Computed values

At the HSE06 on r2SCAN geometries level, an O atom (bonded to 2 In and 2 Ga; 2.86 Å from the defect) at an O vacancy holding two H (charge 0; as two H on metals; the missing O was bonded to 1 In and 2 Ga; nearest metals Ga at 1.8 Å, In at 2.2 Å, Ga at 2.4 Å, Ga at 3.4 Å and Ga at 3.8 Å) in amorphous In-Ga-Zn oxide (In:Ga:Zn = 2:3:1) (remark: such values missed their lab check; a learned potential made the glass) shows a ¹⁷O quadrupolar coupling constant C_Q of -3.60 MHz.
At the HSE06 on r2SCAN geometries level, an O atom (bonded to 3 In and 1 Zn at 2.07 to 2.32 Å) in amorphous In-Zn oxide (In:Zn = 2:1) (defect-free, quenched sample 7) (remark: such values missed their lab check; a learned potential made the glass) shows a ¹⁷O quadrupolar coupling constant C_Q of -4.07 MHz.
At the HSE06 on r2SCAN geometries level, an O atom (bonded to 2 In and 1 Ga; 2.75 Å from the defect) at an O vacancy with one H 2.0 Å away (charge -1; as H on metal; the missing O was bonded to 3 In and 1 Ga; the metals nearest to the vacant site are Ga at 1.8 Å, In at 1.8 Å, In at 2.2 Å, In at 2.4 Å and Ga at 3.8 Å) in non-crystalline In–Ga–Zn oxide with [In]:[Ga]:[Zn] = 3:2:1 (remark: such values missed their lab check; a learned potential made the glass; it may ionize in a larger cell; metals trap two of the electrons, and in HSE06 such forms are almost never as stable as charge +1) shows a ¹⁷O quadrupolar coupling constant C_Q of 5.25 MHz.
According to LAK on r2SCAN geometries, an O atom (bonded to 4 Zn; 2.86 Å from the defect) at interstitial H (charge -1; as H on metal; nearest metals Zn at 1.7 Å, Zn at 1.8 Å, Zn at 2.8 Å, Zn at 3.3 Å and Zn at 3.4 Å) in a-Ga-Zn-O (cation ratio Ga:Zn = 1:5) (remark: such values missed their lab check; a learned potential made the glass; usually not the lowest form at this charge) has a ¹⁷O quadrupolar coupling constant C_Q of 2.22 MHz.
At the LAK on r2SCAN geometries level, an O atom (bonded to 2 Ga and 2 Zn; 3.44 Å from the defect) at an O vacancy holding one H (charge +1; as H on metal; the missing O was bonded to 1 Ga and 3 Zn; nearest metals Zn at 1.6 Å, Ga at 2.3 Å, Zn at 2.5 Å, Ga at 3.0 Å and Zn at 3.2 Å) in non-crystalline In–Ga–Zn oxide with [In]:[Ga]:[Zn] = 1:3:6 (remark: such values missed their lab check; a learned potential made the glass) shows a ¹⁷O quadrupolar coupling constant C_Q of 3.56 MHz.
At the LAK on r2SCAN geometries level, an O atom (bonded to 1 In and 3 Zn; 3.95 Å from the defect) at an O vacancy holding two H (charge +2; as one H on metal and a hydroxyl; the missing O was bonded to 4 Zn; nearest metals Zn at 1.9 Å, Zn at 2.0 Å, Zn at 2.2 Å, Zn at 2.4 Å and Zn at 2.7 Å) in a-In-Zn-O (cation ratio In:Zn = 1:5) (remark: such values missed their lab check; a learned potential made the glass) shows a ¹⁷O quadrupolar coupling constant C_Q of 2.24 MHz.
According to LAK on r2SCAN geometries, an O atom (bonded to 3 In; 3.21 Å from the defect) at an O vacancy (charge 0; the missing O was bonded to 3 In and 1 Ga; nearest metals In at 1.7 Å, In at 2.0 Å, Ga at 2.4 Å, In at 2.7 Å and In at 3.6 Å) in a-In-Ga-O (cation ratio In:Ga = 3:1) (remark: such values missed their lab check; a learned potential made the glass) has a ¹⁷O quadrupolar coupling constant C_Q of 4.62 MHz.
At the HSE06 on r2SCAN geometries level, an O atom (bonded to 3 Ga; 3.87 Å from the defect) at an O vacancy (charge +2; the missing O was bonded to 3 Ga; nearest metals Ga at 2.1 Å, Ga at 2.2 Å, Ga at 3.0 Å, Ga at 3.1 Å and Ga at 3.3 Å) in amorphous form of Ga₂O₃ (remark: such values missed their lab check; a learned potential made the glass) shows a ¹⁷O quadrupolar coupling constant C_Q of 6.09 MHz.
At the HSE06 on r2SCAN geometries level, an O atom (bonded to 2 Ga and 1 Zn; 2.98 Å from the defect) at interstitial H (charge -1; as H on metal; nearest metals Ga at 1.6 Å, Zn at 1.8 Å, Ga at 2.9 Å, Ga at 3.2 Å and Zn at 3.2 Å) in a-Ga-Zn-O (cation ratio Ga:Zn = 2:1) (remark: such values missed their lab check; a learned potential made the glass; usually not the lowest form at this charge) shows a ¹⁷O quadrupolar coupling constant C_Q of 5.15 MHz.
According to HSE06 on r2SCAN geometries, an O atom (bonded to 1 Ga and 2 Zn; 3.15 Å from the defect) at an O vacancy holding one H (charge -1; as H on metal; the missing O was bonded to 2 In and 2 Zn; nearest metals Zn at 1.8 Å, Zn at 1.9 Å, In at 2.1 Å, In at 2.6 Å and Zn at 3.7 Å) in non-crystalline In–Ga–Zn oxide with [In]:[Ga]:[Zn] = 3:1:1 (remark: such values missed their lab check; a learned potential made the glass; it may ionize in a larger cell; metals trap two of the electrons, and in HSE06 such forms are almost never as stable as charge +1) has a ¹⁷O quadrupolar coupling constant C_Q of 5.42 MHz.
At the HSE06 on r2SCAN geometries level, an O atom (bonded to 1 Ga and 3 Zn; 3.34 Å from the defect) at an O vacancy with one H 3.2 Å away (charge -1; as H on metal; the missing O was bonded to 3 In and 1 Ga; the metals nearest to the vacant site are Zn at 1.4 Å, In at 1.8 Å, In at 2.3 Å, Ga at 3.0 Å and Ga at 3.5 Å) in reduced-density amorphous InGaZnO₄ (ρ = 5.53 g cm⁻³) (remark: such values missed their lab check; a learned potential made the glass; metals trap two of the electrons, and in HSE06 such forms are almost never as stable as charge +1; includes a lasting rearrangement of the glass) shows a ¹⁷O quadrupolar coupling constant C_Q of 2.94 MHz.
At the r2SCAN level, an O atom (bonded to 2 In and 1 Zn; to 3 In and 1 Zn without the defect; 3.76 Å from the defect) at interstitial H (charge -1; as a hydroxyl; nearest metals In at 2.6 Å, In at 2.6 Å, Ga at 2.7 Å, Ga at 2.8 Å and Ga at 3.0 Å) in non-crystalline In–Ga–Zn oxide with [In]:[Ga]:[Zn] = 1:2:1 (remark: such values missed their lab check; a learned potential made the glass; metals trap two of the electrons, and in HSE06 such forms are almost never as stable as charge +1; includes a lasting rearrangement of the glass) shows a ¹⁷O quadrupolar coupling constant C_Q of 5.45 MHz and a ηQ of 0.33.
According to r2SCAN, an O atom (bonded to 2 Ga and 1 Zn at 1.87 to 1.93 Å) in non-crystalline In–Ga–Zn oxide with [In]:[Ga]:[Zn] = 1:4:1 (pristine structure from quench run 3) (remark: such values missed their lab check; a learned potential made the glass; the sign means little, as η is near 1) has a ¹⁷O quadrupolar coupling constant C_Q of 4.50 MHz and a ηQ of 0.91.
At the r2SCAN level, an O atom (bonded to 2 In and 2 Zn at 2.00 to 2.10 Å) in non-crystalline In–Ga–Zn oxide with [In]:[Ga]:[Zn] = 5:1:6 (pristine structure from quench run 5) (remark: such values missed their lab check; a learned potential made the glass) shows a ¹⁷O quadrupolar coupling constant C_Q of 3.07 MHz and a ηQ of 0.85.
At the r2SCAN level, an O atom (bonded to 2 In and 2 Zn at 2.00 to 2.18 Å) in amorphous In-Zn oxide (In:Zn = 1:2) (defect-free, quenched sample 6) (remark: such values missed their lab check; a learned potential made the glass) shows a ¹⁷O quadrupolar coupling constant C_Q of -3.27 MHz and a ηQ of 0.67.
According to LAK on r2SCAN geometries, an O atom (bonded to 2 In and 2 Ga; to 1 In and 2 Ga without the defect; 3.33 Å from the defect) at an O vacancy holding two H (charge +2; as one H on metal and a hydroxyl; the missing O was bonded to 2 In and 1 Ga; nearest metals Ga at 1.9 Å, In at 2.3 Å, In at 2.4 Å, In at 3.4 Å and Ga at 3.5 Å) in a-In-Ga-O (cation ratio In:Ga = 1:2) (remark: such values missed their lab check; a learned potential made the glass; includes a lasting rearrangement of the glass) has a ¹⁷O quadrupolar coupling constant C_Q of 4.01 MHz.